Simulation summary

formula  case  functional  remark  isotropic ¹³C hyperfine coupling a [MHz]  axial ¹³C hyperfine coupling b (A∥ = a + 2b) [MHz]  net spin on the atom (in its Voronoi cell) [electrons]
4H-carborundum  phosphorus dopant on a carbon site next to a chlorine dopant on a carbon site, 4H polytype, charge -1, spin 1/2, on the hexagonal site of C and the quasi-cubic site of C, about C1 symmetry, nucleus: C with 4 Si at 1.84 to 1.89 Å, 1.84 Å from the atom with the most spin  PBEsol on HSE06 geometries  probably depends on the cell's size  18.8  1.44  0.024